Simulation summary

Se at the N position in Al1 N1 (defect charge of -1) was studied in DFT-PBEsol, where its Se–Al distance to the 2 nearest Al neighbors equals 2.28 angstrom, its k$_{stretch}$(Se–Al) for the 2 nearest Al atoms equals 10.3 eV/Å², its Se–Al distance (3rd nearest Al atom) equals 2.33 angstrom, its k$_{stretch}$(Se–Al) for the 3rd nearest Al equals 7.8 eV/Å², its Se–Al distance (4th nearest Al atom) equals 2.39 angstrom and its spring constant along the line from selenium to the 4th closest aluminum atom equals 5.8 eV/Å².
Within DFT-HSE06, Se at the As position in Al1 As1 (defect charge of +1) is found to have a Se–Al distance to the 4 nearest Al neighbors of 2.55 angstrom and a k$_{stretch}$(Se–Al) for the 4 nearest Al atoms of 2.9 eV/Å².